{"compound": "amorphous InGaZnO4 of low density (5.24 g/cm³)", "system": "O atom (neighbours Ga at 1.84 Å (which has 4 O), Zn at 1.94 Å (4 O), In at 2.05 Å (3 O); 3.66 Å from the defect) at an O vacancy holding one H (charge 0; as H on metal; the missing O was bonded to 2 In and 2 Zn; nearest metals Zn at 1.8 Å, Zn at 2.0 Å, Ga at 3.3 Å, In at 3.3 Å and In at 3.4 Å)", "method": "LAK on r2SCAN geometries", "remark": "not checked against measurements; a learned potential made the glass; it may ionize in a larger cell; this form is never the stable one in HSE06", "isotropic ¹⁷O hyperfine coupling [MHz]": -78.0, "principal ¹⁷O hyperfine value (smallest in size) [MHz]": -62.0, "principal ¹⁷O hyperfine value (middle in size) [MHz]": -63.0, "principal ¹⁷O hyperfine value (largest in size) [MHz]": -109}